Simulation summary

| Compound | System | Functional | Remark | Mean N-Cu ICOHP (added N bonded to 5 Cu) [eV] | Mean N-Cu bond order ICOBI (added N bonded to 5 Cu) |
|---|---|---|---|---|---|
| Cu(100) surface carrying 3.9 adsorbed nitrogen atoms per nm², with no termination before adsorption | 1.01 nm² cell | r2SCAN+rVV10 | from a provisional projection | -2.70 | 0.34 |